First-principles data

[r2SCAN+rVV10] Pr2BeSb4 (P-4m2, No. 115): formation energy from the elements = -0.84 eV atom⁻¹
[r²SCAN] Sr3Rh8B6 (Fmmm, No. 69): formation energy from the elements = -0.63 eV atom⁻¹